Computed values

Within r²SCAN+rVV10, AgSb$_4$Te$_7$ (space group P$\bar{3}$m1) is found to have a volume of 31 Å³ per atom.

CeAs$_2$P$_3$ (space group P2$_1$/m) was studied in DFT (r2SCAN), where its mean Bader basin volume (Ce) equals 21.1 Å³, its mean Bader basin volume (As) equals 24.8 Å³ and its mean Bader basin volume (P) equals 20.2 Å³.

Within DFT (r2SCAN), PdNb$_6$Ta (space group I4/mmm) is found to have a nearest neighbours (Nb–Nb) of 2.79 Å, a nearest neighbours (Nb–Pd) of 2.85 Å and a nearest neighbours (Ta–Nb) of 2.85 Å.

Within DFT (r2SCAN), Rh$_2$Ni$_2$W (space group C2/m) is found to have a permittivity at 633 nm (ε1) of -1.4 and a permittivity at 633 nm (ε2) of 37.

Within DFT (r2SCAN), Pd$_4$TiZr$_5$ (space group P4/mmm) (remark: metallic, and in good metals electrons carry most of the heat) is found to have a bulk over shear modulus of 3.81, a longitudinal sound speed of 4.64 km/s, a transverse sound speed of 2.05 km/s, a mean sound speed of 2.31 km/s, a Debye temperature of 258 K and a minimum lattice thermal conductivity of 0.69 W/(m K).

Li4RhIrGa2 (space group P-4m2) was studied in DFT (r2SCAN), where its nearest neighbours (Ir–Ga) equals 2.56 Å, its nearest neighbours (Li–Ga) equals 2.56 Å, its nearest neighbours (Li–Li) equals 2.57 Å and its nearest neighbours (Li–Rh) equals 2.57 Å.

AgNi$_3$La$_2$Sb$_4$ (space group P$\bar{4}$m2) was studied in DFT (r2SCAN), where its permittivity at 633 nm (ε1) equals 1.6 and its permittivity at 633 nm (ε2) equals 19.

Within DFT (r2SCAN), ThCr2Si2-type Co$_2$SrSi$_2$ is found to have a mean Bader charge (Sr) of 1.36 e, a mean Bader charge (Co) of -0.59 e and a mean Bader charge (Si) of -0.09 e.

Within r²SCAN+rVV10, La$_8$As$_3$Se$_4$S (space group R$\bar{3}$m) is found to have a band centre from the Fermi level (filled shells, As 4p) of -2.68 eV, an electrons per atom (filled shells, Se 4p) of 4.5, a band centre from the Fermi level (filled shells, Se 4p) of -4.27 eV, an electrons per atom (filled shells, S 3p) of 4.5 and a band centre from the Fermi level (filled shells, S 3p) of -4.55 eV.

Ga$_6$CuRuBa$_2$ (space group R$\bar{3}$m) was studied in DFT (r2SCAN), where its wavelength (dip in reflectance) equals 660 nm and its reflectance (dip in reflectance) equals 52 %.

Sr3RhGa3 (space group C2/m) was studied in DFT (r2SCAN), where its volume equals 27 Å³ per atom.

Within r²SCAN+rVV10, Ba2RhP (space group R3m) is found to have an elastic constant (C11) of 58.8 GPa, an elastic constant (C12) of 35.3 GPa, an elastic constant (C13) of 3.4 GPa, an elastic constant (C33) of 29.5 GPa, an elastic constant (C44) of 0.9 GPa and an elastic constant (C14) of 0.5 GPa.